First-principles data

| compound | case | theory | remark | Np↑ − Np↓ in the atom's PAW sphere [electrons] |
|---|---|---|---|---|
| antiferrodistortive strontium titanium trioxide | Tc at the Ti position (TcTi), charge +2, spin 1/2, about C1 symmetry, nucleus: O with 1 Tc at 1.82 Å, 1 Ti at 2.21 Å and 2 Sr at 2.73 Å, 1.82 Å from the atom with the most spin | DFT-HSE06 | some of the distortion may be the host's own | -0.030 |